Calculated properties

RbBa2P5O15 [Pc] / r²SCAN / energy of formation -2.67 eV/atom